Computed values

According to DFT-PBE, Hf2Si3C5 (R3m) (+2% biaxial strain in the (0001) plane) has a me* of 0.73 mₑ.

At the DFT-PBE level, rhombohedral BiAlO3 (R3c) shows a me* of 0.41 mₑ.

At the DFT-PBEsol level, ordered SnS1.5Se0.5 (#44) (-2.4% strain applied along the [100] axis) shows a me* of 0.35 mₑ.

At the DFT-PBEsol level, alpha-lithium gallium oxide (-1.2% strain applied along the [11-20] axis) shows a me* of 0.40 mₑ.

At the DFT (LDA) level, CsRbSc2Se4 (C2/m) (-1% uniaxial strain along [001]) (remark: doubtful) shows a me* of 0.61 mₑ.

According to PBE+D3, KAuO2 (Cmcm) (-2% uniaxial strain along [001]) (remark: doubtful: the k-points may have missed a band edge, or a crossing of bands) has a me* of 1.07 mₑ.

According to optB88-vdW, ordered GeS0.125Se0.875 (#8) (+0.8% (001) biaxial strain) has a me* of 0.24 mₑ.

According to DFT-PBEsol, Sc4In3YN8 (#6) ((001)-plane biaxial strain: +1.6%, cell clamped out of plane) has a me* of 0.41 mₑ.

According to DFT (LDA), InAl2AsP2 (#8) (remark: doubtful) has a me* of 0.33 mₑ.

According to DFT-PBE, δ-H3AlO3 has a me* of 0.41 mₑ.

According to r2SCAN+D4, a sheet of InS (+0.8% uniaxial strain in its plane, at right angles to a shortest lattice vector) has a me* of 0.25 mₑ.

According to PBE+D3(BJ), BiInSe2Te (R3m) has a me* of 0.19 mₑ.

According to GFN1-xTB (tight binding), alpha-trisilicon tetranitride (-0.5% (11-20) biaxial strain) has a me* of 0.87 mₑ. As measured, Si3N4 (amorphous) has an electron mass of 0.5 m_e (film, approximate value).

According to DFT-r2SCAN, Na2HgI4 (#82) has a me* of 0.55 mₑ.

At the DFT-r2SCAN level, Zr2PtNiSn2 (#160) (uniaxially strained by +3% along [1-100], zero transverse strain) (remark: doubtful) shows a me* of 0.93 mₑ.

According to DFT-r2SCAN, ordered Mg0.5Zn0.5F2 (#65) has a me* of 0.52 mₑ.

According to DFT-PBE, Zr3TiO6S2 (#6) (remark: doubtful) has a me* of 2.99 mₑ.

According to DFT-PBEsol, Zn2SiGeN4 (#7) (-2% (001) biaxial strain) has a me* of 0.27 mₑ.

According to rSCAN, CdAl2SiO6 (#164) has a me* of 0.41 mₑ.

According to DFT-r2SCAN, Ga5As4Sb (I-4m2) has a me* of 0.04 mₑ.

At the DFT (LDA) level, MoSSe (#187) (-1.5% (0001) biaxial strain) shows a me* of 0.47 mₑ.

According to DFT-PBE, Ga2Te3 (Cc) (remark: doubtful) has a me* of 0.13 mₑ. In experiments on Ga2Te3 (α, cubic, F-43m), the electron mass is 0.39 m_e.

According to DFT-PBEsol, YScInN3 (#44) has a me* of 0.38 mₑ.

At the r2SCAN+rVV10 level, Al3B4N7 (Cm) (at 8 GPa) shows a me* of 0.55 mₑ.

According to DFT-r2SCAN, ordered Ge0.5Si0.5O2 (#119) (using the ZrSiO4 cell parameters) has a me* of 0.26 mₑ.

According to DFT-PBE, InB2AlP4 (#38) has a me* of 0.51 mₑ.

At the DFT (LDA) level, ordered GaP0.5As0.5 (#35) shows a me* of 0.06 mₑ.

According to LDA (VWN), ordered InSe0.5S0.5 (#187) (remark: doubtful: the gap is so narrow that the bands may be inverted) has a me* of 0.07 mₑ.

At the DFT-r2SCAN level, Ru2Ge3 (#116) (-0.75% (001) biaxial strain) shows a me* of 2.00 mₑ.

At the revTPSS level, BaPbZr2O6 (#107) (remark: doubtful) shows a me* of 0.43 mₑ.

At the DFT-PBEsol level, Al2O3 (aluminium oxide) (#148) (-1.5% (0001) biaxial strain) shows a me* of 0.39 mₑ.

According to PBEsol+D3(BJ), Mg5ZnO6 (#65) (pressure: 12 GPa) has a me* of 0.34 mₑ.